At the rVV10 level, tetragonal hafnium antimonide (Hf<sub>2</sub>Sb) (P4/nmm, tetragonal) shows an average volume per atom of 23 A^3/atom.

According to MACE-MPA-0 (machine-learned potential), LaScTa₂O₈ (Cm) (+2% uniaxial strain along [100]) has an average volume per atom of 14 A^3/atom.

According to SevenNet-l3i5 (machine-learned potential), monoclinic tungsten manganese boride (WMnB<sub>8</sub>) (P2/m, monoclinic) has an average volume per atom of 8 A^3/atom.

According to PBE+D3(BJ), Mo2SSe3 (P3m1) (+1.5% biaxial strain in the (0001) plane) has an average volume per atom of 20 A^3/atom.

At the r2SCAN+D3(BJ) level, LiHgP (F-43m) (+3% biaxial strain in the (111) plane) shows an average volume per atom of 19 A^3/atom.

At the PET-OMAD-S (machine-learned potential) level, orthorhombic BC<sub>7</sub>K (Amm2, orthorhombic) shows an average volume per atom of 13 A^3/atom.

According to DFT-PBE, SrAl2Si2 (P-3m1) (at 3 GPa) has an average volume per atom of 22 A^3/atom.

At the MACE-MPA-0 (machine-learned potential) level, orthorhombic lanthanum scandium aluminum oxide (La<sub>2</sub>ScAl<sub>3</sub>O<sub>9</sub>) (Cmmm, orthorhombic) (P = 3 GPa) shows an average volume per atom of 10 A^3/atom.

According to PET-MAD-S 1.6 (machine-learned potential), monoclinic titanium niobium molybdenum carbide (Ti<sub>2</sub>NbMoC<sub>4</sub>) (P2/m, monoclinic) has an average volume per atom of 10 A^3/atom.

According to DFT-PBE, orthorhombic GeNiPd<sub>5</sub>Si<sub>2</sub> (Amm2, orthorhombic) has an average volume per atom of 14 A^3/atom.

At the DFT-PBEsol level, Ca2Hg3Ge (R-3m) (+3% uniaxial strain along [11-20]) shows an average volume per atom of 24 A^3/atom.

According to PBE+U, tetragonal sodium cobalt manganese fluoride (NaCoMnF<sub>6</sub>) (P4<sub>2</sub>nm, tetragonal) has an average volume per atom of 13 A^3/atom.